DFT results

| Compound | Space group | System | Method | Remark | Result |
|---|---|---|---|---|---|
| CrWCN | Pmm2 | V substituting for Cr, 25% V | DFT (r2SCAN) | - | unit-cell edge length a 2.741 Å; b 2.817 Å; c 4.846 Å; doped-site bond distance d_avg, averaged over the 6 nearest neighbours 2.115 Å; ΔV_atom/V_atom 0.815 % |
| ZrSnS4 (zirconium tin sulfide) | No. 156 | nitrogen dopant on a sulfur site (site 3 of 8), 1 of 24 replaced | HSE06@PBE | doubtful | calculated width of the largest electronic gap close to E_F 1.230 eV; total magnetization of the cell 1 μ_B |